DFT results

When gaseous BCl2(hmds) (name: (bis(trimethylsilyl)amino)dichloroborane) is calculated with r2SCAN-D4//ωB97X-D3(BJ) (remark: not checked against measurements; the ion is at best metastable), the negative-ion vertical detachment energy is 1.64 eV.
We ran r2SCAN+rVV10 on r2SCAN geometries on the recoil ejection of N from the surface of bare θ-TaN(0001), ending in Ta (outward normal impulse on the nitrogen atom, bound to the surface via 6 tantalum neighbors and recessed 1.47 Å from the highest atom, 0.89 nm² simulation cell at 0 K) (remark: not checked against measurements; r2SCAN probably overstates the slab's magnetism) and found that its neutral N removal energy at frozen geometry is 9.45 eV.
When an isolated Zn atom on W(110) with a (2×1) O superstructure (1/2 ML, triply coordinated hollow sites) (without surface reaction) is calculated with PBEsol (remark: the same calculation in r2SCAN+rVV10 missed its lab check), the binding energy relative to the free atom (positive = bound) is 1.08 eV.
When the reaction CH3CH(CH3)OH* → CH3CH(CH3)O* + H* on Mo(110) precovered with 3.6 PF3 per nm² (1.12 nm² cell) is calculated with r2SCAN+rVV10//rev-vdW-DF2 (remark: the same calculation in rev-vdW-DF2 missed its lab check on clean surfaces' barriers; any barrier to entering the layer is left out), the TS energy vs. gas-phase reactant is -1.12 eV.
When the gas-phase ligand exchange TaH3Cp2 + Al(CH3)3 → TaH2(CH3)Cp2 + AlH(CH3)2 is calculated with r2SCAN-D4//ωB97X-D3(BJ) (remark: not checked against measurements), the activation enthalpy at 298 K relative to the separated reactants on the singlet surface is 105.4 kJ mol⁻¹.
When interstitial Mn in cubic BAs [F-43m] is calculated with r2SCAN with HSE06 band edges (remark: a lower state may be missing; such peaks were too low in GaN), the vertical emission energy for radiative electron capture by the +1 state is 0.93 eV.
We ran r2SCAN on HSE06 geometries on a Fe substitutional on Si in zinc-blende SiGe (an ordered alloy, charge -2, spin 2, about Td symmetry, nucleus: Ge with 4 Si at 2.39 to 2.40 Å, 9.92 Å from the atom with the most spin, mean of 12 alike) and found that its integrated spin magnetization in the atom's Voronoi volume is 0.002 electrons.
We ran RPBE//rev-vdW-DF2 on the reaction Ir(MeCp)(cod)* → Ir(cod)* + (MeCp)* on Ir(111) precovered with 1.2 (MeCp) per nm² (1.61 nm² cell, cod: 1,5-cyclooctadiene) (remark: the path may rise further; only an estimate, as no saddle converged; the reactant is unbound in this method, so this means little) and found that its energy barrier for the surface reaction from the adsorbed initial state is 2.12 eV.